r²SCAN run on Ca3PdN (space group Pmma) finished: site moments (N) = 0.05 μB
r²SCAN+rVV10 run on CsAuPaTe3 (cesium gold protactinium telluride) (space group No. 63) finished: band centre from the valence band top (filled shells, Pa 5f) = -0.70 eV, electrons per atom (filled shells, Te 5s) = 1.7, band centre from the valence band top (filled shells, Te 5s) = -11.35 eV, electrons per atom (filled shells, Te 5p) = 4.5, band centre from the valence band top (filled shells, Te 5p) = -2.75 eV
r²SCAN run on Mn3NiRh12 intermetallic (space group No. 123) finished: electrons per atom (filled shells, Mn 3d) = 5.5, band centre from the Fermi level (filled shells, Mn 3d) = -2.86 eV, electrons per atom (filled shells, Ni 3d) = 8.7, band centre from the Fermi level (filled shells, Ni 3d) = -2.34 eV, electrons per atom (filled shells, Rh 4d) = 8.2, band centre from the Fermi level (filled shells, Rh 4d) = -2.89 eV
r²SCAN run on Ta6W5Al intermetallic (space group No. 71) finished: formation energy = -0.12 eV per atom
r²SCAN run on ScNbRu2 (space group Pmma) finished: mean interband ε2 from 800 to 2500 nm = 30
r²SCAN+U run on Sr4Fe2WMoO12 (space group P-1) finished: theoretical band gap with spin-orbit coupling = 0.32 eV
HSE run on CaBiCoO5 (calcium bismuth cobalt oxide) (space group No. 14) finished: theoretical band gap = 2.53 eV
r²SCAN+rVV10 run on Cs2GdScSe4 (space group P-3m1), 155Gd Mössbauer spectrum finished: isomer shift against a source in SmPd3 (Gd) = 0.51 mm/s, quadrupole coupling (Gd) = 0.46 mm/s, field gradient Vzz (Gd) = 1.04 ×10²¹ V/m², field gradient's asymmetry (Gd) = 0.05